[PBEsol] As2FePdSe2 (P21), at 5 GPa: longest Fe bond length in the first coordination shell = 2.361 Å, relative volume change = -3.355 %
[PBE] CoFeNi (Imm2), +3% biaxial strain in the (001) plane: longest Fe bond length in the first coordination shell = 2.565 Å, ε_⊥ (normal to the (001) plane) = -1.832 %
[rev-vdW-DF2] iron selenide (Cmme), +1.5% uniaxial strain along [010]: longest Fe bond length in the first coordination shell = 2.628 Å, mean ε_trans = -0.327 %
[PBE] FeNi (Cm), +1% biaxial strain in the (001) plane: longest Fe bond length in the first coordination shell = 2.593 Å, ε_⊥ (normal to the (001) plane) = -1.102 %
[PBEsol] FeNi6Pt (Cmcm), +0.75% biaxial strain in the (010) plane: longest Fe bond length in the first coordination shell = 2.529 Å, ε_⊥ (normal to the (010) plane) = -0.550 %
[PBE] CoFe3 (Cmmm), -3% uniaxial strain along [010]: longest Fe bond length in the first coordination shell = 2.491 Å, mean ε_trans = 0.891 %
[PBE] Fe2PtNi (P2/m), +0.75% biaxial strain in the (001) plane: longest Fe bond length in the first coordination shell = 2.683 Å, ε_⊥ (normal to the (001) plane) = -0.456 %
[rVV10] iron phosphorus trisulfide (C2/m), +2.25% biaxial strain in the (001) plane: longest Fe bond length in the first coordination shell = 2.582 Å, ε_⊥ (normal to the (001) plane) = -0.907 %